At the PBEsol level, CoCu [C2] shows a mean bond length between the Co site and its 12 nearest neighbours of 2.484 Å.

According to PBEsol, Co2Pd2Ni3 [C2/m] has a mean bond length between the Co site and its 12 nearest neighbours of 2.550 Å.